DFT results

crystal, symmetry, system, lab value, method, remark, result
CuCo3, "I4/mmm, tetragonal", -, -, DFT-PBE, -, density of states within about 0.2 eV of the Fermi level 1.219 states/eV per atom; mean Fermi velocity 2.599 10⁵ m/s; spin polarisation near the Fermi level -74.43 %; largest spin moment on one atom 1.768 μB
wurtzite BeSe, P63mc, "(11-20) surface, 7.3 Å film", -, DFT-PBE, -, ionization energy 6.19 eV
HfS3, "P2_1/m, monoclinic", "free-standing 2D crystal, 1 layer", -, PBE+D3(BJ), -, hole mass (harmonic mean over directions) 0.469 m_e
ZrTiO4, Pmma, -, -, r2SCAN+rVV10, -, volume 12.8 Å³ per atom
TaAs2, "C2/m, monoclinic", -, -, DFT-r2SCAN, doubtful: it includes the strain energy of another functional's geometry, formation energy -0.53 eV per atom
ZnAg2, "I4/mmm, tetragonal", "substitutional gold on the zinc site (AuZn), 1 in 9", -, DFT-PBE, -, substitution energy -0.13 eV
AlBP2, "Imm2, orthorhombic", -, -, DFT (LDA), doubtful: it includes the strain energy of another functional's geometry, formation energy -0.04 eV per atom
FeMnV2, "P4/mmm, tetragonal", "(110) slab, 6.0 Å film", -, DFT-PBE, doubtful: it includes the strain energy of another functional's geometry, surface energy 2.72 J/m²
Al2Ga5In3Sb10, "Pm, monoclinic", -, -, r2SCAN+D3(BJ), doubtful: the gap is so narrow that the bands may be inverted, hole mass (harmonic mean over directions) 0.069 m_e
4H-Cu, "P6_3/mmc, hexagonal", "(10-10) slab, 8.9 Å film", "Cu (Fm-3m): mean surface energy = 1.7 J/m² (approximate, solid-vapour)", MACE-MPA-0 (machine-learned potential), -, surface energy 1.30 J/m²
3R-NbS2, "R3m, rhombohedral", "free-standing 2D crystal, 3 layers", -, PBE+D3(BJ), -, density of states within about 0.2 eV of the Fermi level 0.848 states/eV per atom
α-MoO3, "Pnma, orthorhombic", "free-standing 2D crystal, 2 layers", MoO3 (Pnma): electron affinity = 6.4 eV, rev-vdW-DF2, -, electron affinity 6.99 eV
Zn3STe2, "P3m1, trigonal", -, -, r2SCAN0, -, computed band gap 2.34 eV
PbTl, "R-3m, rhombohedral", "substitutional gallium on the thallium site (GaTl), 12.5% Ga", -, DFT (LDA), -, density of states within about 0.4 eV of the Fermi level 0.461 states/eV per atom
NbN, -, "(10-10) film, about 10 Å thick, with Mo for the outermost Nb", -, DFT-r2SCAN, -, magnetic moment 0.20 μB per atom
FeNi3, -, "thin film exposing the (111) face, about 8 Å thick, with Pd for the outermost Ni", -, DFT-PBE, doubtful, magnetic moment 1.09 μB per atom
Nb2WMo, Cmm2, "(010) surface, 6.9 Å film", -, DFT-PBE, -, mean distance to the nearest neighbour 2.743 Å; distance between the film's outermost nuclei 4.639 Å; shortest distance between two atoms 2.701 Å
Ru2Mg3, "P4_132, cubic", "(001) slab, 5.2 Å film", -, PET-MAD-S 1.6 (machine-learned potential), -, surface energy 1.59 J/m²
LiCsTeO4, "I-4, tetragonal", "(100) slab, 12.1 Å film", -, HSE06@PBE, -, computed band gap 4.52 eV
TiCoSi, P-62m, -, -, DFT-PBEsol, -, density of states within about 0.2 eV of the Fermi level 0.725 states/eV per atom
Ir2TaZrSi2, "Pmn2_1, orthorhombic", "(100) slab, 7.7 Å film", -, DFT (LDA), -, work function 4.48 eV
Nb2Ta2HfC5, "Imm2, orthorhombic", -, -, DFT-PBEsol, -, bulk modulus 315 GPa
LiC, "Immm, orthorhombic", "(010) slab, 12.0 Å film", -, DFT-PBEsol, -, surface energy 0.94 J/m²
BiSbSeTe2, "Cm, monoclinic", "substitutional arsenic on the selenium site (AsSe) (3-fold site), 1 in 6", -, r2SCAN+D3(BJ), "doubtful: the moment doesn't fit the electron count, so bands are partly filled on this k-mesh", net spin moment of the cell 0.555 μB; largest spin moment on one atom 0.048 μB